MoOCl4(ads) → MoOCl3(ads) + Cl(ads) on Mo(321) at a CH3 precoverage of 7.2 nm⁻², 1.11 nm² surface supercell
functional: rev-vdW-DF2
remark: the saddle has no imaginary mode on a rigid slab; the layer rearranges into a higher form than its reference, and a lower one may exist; the search may have missed a lower arrangement of the layer
transition-state Mo–Cl bond length for the bond being broken: 2.95 Å
net Bader charge on the adsorbate in the activated complex: -2.28 e
ZPE difference between transition state and initial state: -0.02 eV